Calculated properties

## Mn3 Nb2 Ti1 (P4/mmm)
r2SCAN results
net moment: 0.07 μB/atom